Computed values

Task: estimate the r2SCAN+D3 result for amorphous germanium-selenium-sulfur (33 at.% Ge, 56.3 at.% Se and 10.7 at.% S) (remark: a learned potential made the glass).
Answer: formation energy per atom -0.199 eV/atom